Simulation summary

We ran mBJ on ordered Hf₀.₇₅Zr₀.₂₅O₂ (space group P1, #1) (+2.25% shear deformation between [010] and [001]) (remark: doubtful: the differences between the cells may be largely numerical noise or rounding) and found that its electron effective mass is 1.82 electron masses.
We ran r²SCAN on PbSbO₃ (space group Fm3̄m, #225) (remark: doubtful: the gap is so narrow that the bands may be inverted) and found that its electron effective mass is 0.23 electron masses.
We ran PBE+D3(BJ) on MgZnAsI (space group P3m1, #156) and found that its electron effective mass is 0.06 electron masses.
We ran GGA-PBE on ordered In₀.₂Al₀.₈P (space group R3m, #160) (-1% strain applied along the [0001] axis) (remark: doubtful: the differences between the cells may be largely numerical noise or rounding) and found that its electron effective mass is 0.35 electron masses.
We ran GGA-PBEsol on MgZnSi2O6 (space group Cm) and found that its electron effective mass is 0.36 electron masses.
When InAl₅P₂As₄ (space group Pmm2, #25) ((010) in-plane biaxial strain of +2.4%, no out-of-plane cell relaxation) is calculated with GGA-PBEsol, the electron effective mass is 0.31 electron masses.
When ordered In₀.₂₅Ga₀.₇₅Se (space group P3m1, #156) ((0001) biaxial strain, ε = -1.5%) is calculated with PBEsol+D3, the electron effective mass is 0.10 electron masses.
When In2AlGaN4 (space group Cm) (+1% biaxial strain in the (100) plane, other dimensions held) is calculated with GGA-PBEsol, the electron effective mass is 0.10 electron masses.